* two-atom system of uncharged Sn and Au in free space, lowest electronic state obtained, classical binary collision, repulsive part of the potential only, energy in the centre-of-mass frame: scalar-relativistic MP2 (remark: not checked against measurements) diffusion cross section at 100 eV 5.75 Å², diffusion cross section at 300 eV 3.83 Å²
* an isolated pair of neutral Sn and Tl atoms, lowest electronic state found, classical scattering by the repulsive part of the potential, by centre-of-mass energy: scalar-relativistic CCSD(T) (remark: not checked against measurements) diffusion cross section at 100 eV 5.88 Å², diffusion cross section at 300 eV 3.92 Å²
* two-atom system of uncharged N and Cs in free space, lowest electronic state obtained, classical binary collision, repulsive part of the potential only, energy in the centre-of-mass frame: scalar-relativistic r2SCAN (remark: not checked against measurements) diffusion cross section at 100 eV 3.13 Å², diffusion cross section at 300 eV 1.84 Å², diffusion cross section at 1000 eV 0.875 Å², diffusion cross section at 3000 eV 0.391 Å²
* an isolated pair of neutral As and Nb atoms, lowest electronic state found, classical scattering by the repulsive part of the potential, by centre-of-mass energy: scalar-relativistic r2SCAN (remark: not checked against measurements) diffusion cross section at 100 eV 4.50 Å², diffusion cross section at 300 eV 2.78 Å², diffusion cross section at 1000 eV 1.48 Å², diffusion cross section at 3000 eV 0.797 Å²
* two-atom system of uncharged Cd and Sn in free space, lowest electronic state obtained, classical binary collision, repulsive part of the potential only, energy in the centre-of-mass frame: scalar-relativistic r2SCAN (remark: not checked against measurements) diffusion cross section at 100 eV 5.44 Å², diffusion cross section at 300 eV 3.56 Å², diffusion cross section at 1000 eV 1.99 Å², diffusion cross section at 3000 eV 1.09 Å²
* two-atom system of uncharged Na and Cu in free space, lowest electronic state obtained, classical binary collision, repulsive part of the potential only, energy in the centre-of-mass frame: scalar-relativistic Hartree-Fock (remark: not checked against measurements) diffusion cross section at 100 eV 2.73 Å², diffusion cross section at 300 eV 1.59 Å², diffusion cross section at 1000 eV 0.751 Å², diffusion cross section at 3000 eV 0.345 Å²
* two-atom system of uncharged Fe and Kr in free space, lowest electronic state obtained, classical binary collision, repulsive part of the potential only, energy in the centre-of-mass frame: scalar-relativistic ωB97M-V (remark: not checked against measurements) diffusion cross section at 100 eV 3.86 Å², diffusion cross section at 300 eV 2.38 Å², diffusion cross section at 1000 eV 1.29 Å², diffusion cross section at 3000 eV 0.650 Å²
* two-atom system of uncharged B and In in free space, lowest electronic state obtained, classical binary collision, repulsive part of the potential only, energy in the centre-of-mass frame: scalar-relativistic Hartree-Fock (remark: not checked against measurements) diffusion cross section at 100 eV 2.60 Å², diffusion cross section at 300 eV 1.45 Å², diffusion cross section at 1000 eV 0.673 Å², diffusion cross section at 3000 eV 0.286 Å²
* two-atom system of uncharged Ge and In in free space, lowest electronic state obtained, classical binary collision, repulsive part of the potential only, energy in the centre-of-mass frame: scalar-relativistic r2SCAN (remark: not checked against measurements; the basis may hold a barely bound electron too tightly) diffusion cross section at 3000 eV 0.845 Å²
* two-atom system of uncharged Na and Cs in free space, lowest electronic state obtained, classical binary collision, repulsive part of the potential only, energy in the centre-of-mass frame: scalar-relativistic CCSD(T) (remark: not checked against measurements; the basis may hold a barely bound electron too tightly) diffusion cross section at 3000 eV 0.529 Å²
* two-atom system of uncharged Be and Tl in free space, lowest electronic state obtained, classical binary collision, repulsive part of the potential only, energy in the centre-of-mass frame: scalar-relativistic ωB97M-V (remark: not checked against measurements) diffusion cross section at 100 eV 2.69 Å², diffusion cross section at 300 eV 1.50 Å², diffusion cross section at 1000 eV 0.685 Å², diffusion cross section at 3000 eV 0.299 Å²
* Xe + Xe system (two neutral atoms in free space), lowest electronic state obtained, classical binary collision, repulsive part of the potential only, energy in the centre-of-mass frame: scalar-relativistic r2SCAN (remark: this method missed its lab check on noble gases' repulsion below 80 eV) diffusion cross section at 100 eV 7.06 Å², diffusion cross section at 300 eV 4.15 Å², diffusion cross section at 1000 eV 2.22 Å², diffusion cross section at 3000 eV 1.16 Å²